First-principles data

ScGaN2 [P3m1], (11-20) surface, 6.7 Å film | LAK | VBM depth below vacuum 4.63 eV
Hf2SnS3Se3, Te substituting for Se (site 3 of 3) in a sheet, 1 in 9 | PBE | VBM depth below vacuum 5.78 eV
Sn$_2$ZrSe$_6$ [#12], sheet, thickness of 2 layers | HSE03 | VBM depth below vacuum 6.29 eV
AuRbO [#139], (110) facet, 14.0 Å thick layer | HSE06@PBE | VBM depth below vacuum 4.38 eV